Calculated properties

We ran SOGGA11 on Ni₃Mn₂ [R-3m, rhombohedral] (-3.6% biaxial strain in (10-10), no Poisson relaxation) and found that its calculated energy band gap is 0.0 eV.

When AlIn₂Sb₂As [Cm, monoclinic] is calculated with TPSSh, the calculated energy band gap is 0.7 eV.